Calculated properties

monoclinic hafnium oxide, substitutional magnesium impurity at the hafnium site adjacent to a substitutional yttrium impurity at the hafnium site, minimum-energy configuration at every charge state by DD-r²SCAN (remark: the pair may not be bound; not checked against measurements) → P_min (q = -3, E_F at VBM), lowest principal value of the elastic dipole tensor P_ij (P > 0 for expansion) 7.8 eV, intermediate principal value of the force dipole tensor (elastic dipole, positive for dilation of the crystal) in the -3 charge state, E_F at the valence band top 9.5 eV, maximum eigenvalue of the elastic dipole tensor P_ij for q = -3 and E_F = E_VBM (positive = expansive) 23.7 eV
4H-silicon carbide, substitutional aluminum impurity at the silicon site adjacent to a substitutional chlorine impurity at the carbon site, minimum-energy configuration at every charge state by r2SCAN meta-GGA (remark: not checked against measurements) → minimum principal component of the elastic dipole tensor for q = 0 (positive = expansive) 15.0 eV, intermediate principal elastic dipole component, charge 0 (sign convention: positive = expansive) 21.5 eV, highest principal component of the elastic dipole tensor, P_max (charge state 0, positive for expansion of the host) 26.1 eV